CdHgZnS3 in P21, (100) surface, 6.0 Å film by LDA => E_vac − E_CBM 4.26 eV
Nb2Mo2AlC3 in P6_3/mmc, P_C (next to 3 Mo and 3 Nb), 16.7% P doping by WC => average DOS within approximately ±0.4 eV of the Fermi level 0.545 states/eV per atom
RhNi5In3Sn3 in Pmm2, Sb_Sn (next to 3 In, 4 Ni and 2 Rh), sublattice concentration 1/6 by PET-OMAD-S (machine-learned potential) => substitution energy E_sub 0.26 eV
PdAu3 in Pmm2, Pd_Au^× (site 2 of 3), 32 atoms per supercell by r²SCAN => average DOS within approximately ±0.4 eV of the Fermi level 0.364 states/eV per atom
Ir3Co in R-3m, (11-20) surface, 8.0 Å film by LDA (remark: doubtful: it includes the strain energy of another functional's geometry) => specific surface energy 3.38 J/m²
Hf3Zr2CN4 in I4/mmm, Ta_Zr, sublattice concentration 1/10 by PBEsol => substitution energy E_sub 1.46 eV
ZnWO4 (zinc tungstate) in P2_1/c, (010) surface, thickness t = 9.3 Å by HISS => ionisation energy 9.37 eV
La3LuO6 in Pm, V_La^× (site 2 of 3), 30 atoms per supercell by r2SCAN+D3(BJ) => highest spin moment of any atom 0.655 Bohr magnetons